Q: What does DFT (PBEsol) give for a rutile-type TiO2–HfO2 superlattice with (001) interfaces (2 and 1 cation planes in turn, stress-free, space group P21/c, the ideal rutile cell's axes a ≤ b, single domain at 0 K and fixed strain) (remark: the same calculation in r2SCAN+rVV10 missed its lab check; the rutile cell can't hold a distortion that may lower it; functionals give different space groups; undoped rutile TiO2 comes out much too soft)?
A: The cross-plane relative permittivity εr between applied fields of ±1 MV/cm is 96.4, the induced polarization perpendicular to the layers at E = 1 MV/cm is 8.45 μC cm⁻² and the energy stored per unit volume at 1 MV/cm along the layer normal is 4.18 J/cm³.

Task: estimate the DFT-LDA result for rutile TiO2 with 2 Ti replaced by Al and 1 oxygen vacancy in a supercell of 16 formula units (lowest arrangement found, (101) film strained 50% of the way to the lattice of SnO2, space group P1, the ideal rutile cell's axes, single domain at 0 K and fixed strain) (remark: the same calculation in r2SCAN+rVV10 missed its lab check; the rutile cell can't hold a distortion that may lower it; for one orientation of the dopants; seems to include a switch that may be irreversible; the cell is polar, so this may be a frozen ferroelectric's response; undoped rutile TiO2 comes out much too soft).
Answer: cross-plane relative permittivity εr from the D–E chord between ±1 MV/cm 208, change in out-of-plane polarization from 0 to 1 MV/cm, for the stiffer sign of the field 8.95 μC cm⁻² and ESD (1 MV/cm, field normal to film, stiffer sense) 4.09 J/cm³